formula	system	theory	force pulling the CuCl back (at 199.4 fs) [eV/Å]
initially clean Cu(111) surface with Cl at a coverage of 1.5 × 10¹⁴ cm⁻²	recoil ejection of CuCl from the surface, kick along the outward normal to the group CuCl as a whole with ligands that it shared with its neighbours, which has 9 Cu-Cu and 2 Cl-Cu bonds to the surface and whose Cu lies 1.84 Å below the highest atom, 0.66 nm² cell at 0 K, one trajectory after a recoil of 4.85 eV	r2SCAN molecular dynamics	0.51